Calculated properties

[BLYP] Hf4Pd (I4/mmm), (110) surface, 4.5 Å film: density of electronic states g(E) within roughly 0.2 eV on either side of the Fermi level = 1.067 states/eV per atom
[PBEsol] MgAg2Zn (Fm-3m), Ca atom occupying a Mg lattice site (Ca_Mg), 1 in 8: density of electronic states g(E) within roughly 0.4 eV on either side of the Fermi level = 0.278 states/eV per atom
[HSEsol] AgCo2GaF8 (Cmmm), neutral Ga-on-Co antisite defect (Ga_Co), 24-atom cell (remark: not the ground state; doubtful: the moment doesn't fit the electron count, so bands are partly filled on this k-mesh): calculated widest band gap in the vicinity of the Fermi level = 1.295 eV, calculated E_LUMO − E_HOMO = 0.000 eV, net magnetic moment of the simulation cell (spin only) = 8.249 μB, maximum site-projected spin moment = 2.785 μB
[PBEsol] Rb2RuCl5Br (I4mm), (100) facet, 7.0 Å film: E_surf = 0.11 J m⁻²